Simulation summary

## antimony oxysulfide (Cmc2₁)
DFT (PBEsol) results
S-wave velocity of the polycrystalline material: 1.807 km s⁻¹
elastic Debye temperature θ_D: 219.7 K

## Ti₆Ag₃Au₅ (Amm2)
DFT (PBEsol) results
volumetric mass density: 11.53 g/cm^3
average nearest-neighbor distance: 2.743 Å
lattice parameter a: 4.712 Å
b: 4.712 Å
length of lattice vector c: 20.70 Å
average nearest-neighbor distance around Au (CN = 10): 2.812 Å

## ZrNb₂Mo₂ (Cmcm), (001) surface, 9.3 Å slab
BEEF-vdW results
remark: doubtful: it includes the strain energy of another functional's geometry
surface formation energy: 2.25 J m⁻²

## LaNi₂O₄ (I4₁/a), neutral La vacancy, supercell size: 28 atoms
r2SCAN+rVV10 results
M_tot per cell: 7 μ_B
highest spin magnetic moment among all atomic sites: 0.710 μ_B

## Mo₄NiCuAl₁₀ (Pmmm)
optPBE-vdW results
electronic density of states near the Fermi level (within about 0.4 eV): 0.461 states/eV per atom

## MgAu₂Zn₅ (C2/m)
PET-MAD-S 1.6 (machine-learned potential) results
volume: 16.1 Å3/atom

## RhPoBr (C2/m), atomically thin sheet, 2-layer slab
HSE06+D3 results
energy of cleavage: 0.29 J m⁻²

## LaPd₄Sn₂ (P4₂/mnm)
r2SCAN+SOC results
calculated bandgap energy: 0.00 eV

## stannite copper zinc germanium selenide, Li-on-Cu substitution, on 1 of 8 sublattice sites
r2SCAN meta-GGA results
lattice parameter a: 5.583 Å
length of lattice vector c: 11.24 Å
average bond length at the dopant site (4 nearest neighbors): 2.462 Å
change in average atomic volume: 0.564 %

## InGaWO6 (P-421m), (100) surface, 9.4 Å film
vdW-DF-cx results
ionisation energy: 7.51 eV

## Au₄Cu₂ZrPbTe₈ (Amm2)
r2SCAN+rVV10 results
E_form: -0.12 eV/atom

## BaIr₂B₂ (I4/mmm), Cl-on-B substitution, on 1 of 10 sublattice sites
vdW-DF results
remark: doubtful: it includes the strain energy of another functional's geometry
energy of substitution: -0.70 eV